Computed values

Q: What does v2-sregTM give for a (110)-oriented ZrPd2Ag surface in P4/mmm (9.7 Å film)?
A: The E_vac − E_F is 4.37 eV.

Q: What does DFT-PBEsol give for a (110)-oriented PdCuZnAl surface in P4mm (12.9 Å film)?
A: The E_vac − E_F is 4.79 eV.

Q: What does DFT-HSE06 give for a (001)-oriented TiNiAl2 surface in Cmcm (6.2 Å film)?
A: The E_vac − E_F is 3.88 eV.

Q: What does DFT-r2SCAN give for a (010)-oriented Ni2GaS3 surface in Cc (5.4 Å film)?
A: The E_vac − E_F is 5.57 eV.

Q: What does DFT-PBEsol give for a slab model of the (10-10) surface of PdAuSb2 (about 15 Å thick)?
A: The E_vac − E_F is 4.59 eV.

Q: What does DFT-r2SCAN give for the (100) surface of BaMnFeAs2 in I-4m2 (3.9 Å film)?
A: The E_vac − E_F is 3.94 eV.

Q: What does DFT-PBEsol give for a slab model of the (101) surface of TaRu5Si4 (about 9 Å thick (on the ordered crystal's own axes))?
A: The E_vac − E_F is 4.69 eV.

Task: estimate the rVV10 result for a two-dimensional (2D) nanosheet of VPtSe3Te in Pm (2 layers) (remark: doubtful).
Answer: E_vac − E_F 5.21 eV

Q: What does DFT-r2SCAN give for a (100)-oriented YRh2Zn2 surface in P4/mbm (10.8 Å film)?
A: The E_vac − E_F is 4.42 eV.

Q: What does DFT-PBEsol give for a (010)-oriented CN surface in Pnnm (7.9 Å film) (remark: doubtful)?
A: The E_vac − E_F is 4.24 eV.

Q: What does DFT-PBEsol give for a (001)-oriented Ca2Ni surface in Cmcm (4.0 Å film)?
A: The E_vac − E_F is 2.57 eV.

Q: What does DFT-HSE06 give for a (100)-oriented SrAg2GaS4 surface in I-42m (16.8 Å film)?
A: The E_vac − E_F is 6.45 eV.

Task: estimate the DFT (LDA) result for the (101) surface of La2Sb in P4/nmm (16.4 Å film).
Answer: E_vac − E_F 2.67 eV

Task: estimate the DFT-PBEsol result for a (11-20)-oriented NbRuCo surface in P63/mmc (8.4 Å film).
Answer: E_vac − E_F 4.74 eV

Q: What does DFT-PBEsol give for a (10-10)-oriented hexagonal Na3P surface (8.5 Å film)?
A: The E_vac − E_F is 3.01 eV.

Task: estimate the DFT-PBEsol result for a slab model of the (100) surface of Co2PtNi3Al6 (about 12 Å thick ({102} on the underlying tetragonal axes)).
Answer: E_vac − E_F 4.83 eV